[PBE] NaAg4Br5 (space group C2/m), (100) surface, 12.0 Å film: E_surf = 0.14 J m-2
[r²SCAN+rVV10] rock-salt RbH(110) surface (space group Fm3̄m, no. 225), 6.3 Å slab (remark: doubtful: it includes the strain energy of another functional's geometry): E_surf = 0.35 J m-2
[MACE-MPA-0 (machine-learned potential)] Al-Cu compound AlCu (space group R3̄m, no. 166), (112̄0) surface, 8.2 Å slab: E_surf = 1.08 J m-2
[PBEsol+D3] Al-Cu compound Al₂Cu (space group P3̄m1, no. 164), (101̄0) surface, 14.7 Å slab (remark: doubtful: it includes the strain energy of another functional's geometry): E_surf = 1.61 J m-2